Calculated properties

Formula	Symmetry	Theory	me* [m₀]	measured
B1 Li2 N2 Rb1	I4/mmm	r2SCAN	0.47	-
Li₂Tl₂NpSe₄ (lithium thallium neptunium selenide)	C2/m	r2SCAN+rVV10	7.90	-
MgMn4O8	Imm2	r2SCAN+U	0.94	-
Cs2Rb2OI2	I4/mmm	r2SCAN+rVV10	0.37	-
Cs₃Nd₂HoTe₆ (cesium neodymium holmium telluride)	C2/m	r2SCAN+rVV10	0.47	-
I1 O4 P1	C2/c	r2SCAN	1.30	-
Cs2MnSe2	Ibam	r2SCAN+rVV10	0.41	-
Pb2HgCrO6	P-1	r2SCAN+rVV10	3.40	-
Rb₂CdU₂Te₆ (rubidium cadmium uranium telluride)	C2/m	r2SCAN+rVV10	2.30	-
YCuTe₂ (yttrium copper telluride)	Pnma	r2SCAN+rVV10	0.57	-
NH₄CN₇	P2₁	r2SCAN+rVV10	17.00	-
hexagonal close-packed Kr	-	r2SCAN+rVV10	0.45	Kr (solid, Fm-3m): electron mass 0.5 m_e (from Wannier series of methyl iodide impurity, impurity absorption spectra)
Ca₄SnTe₅ (calcium tin telluride)	I4/mmm	r2SCAN+rVV10	0.19	-
otavite (CdCO3)	R-3c	r2SCAN	0.59	-
C₂₂H₁₂S₄	C2/c	r2SCAN+rVV10	2.80	-
In2 P2 S6	Pc	r2SCAN+rVV10	1.60	-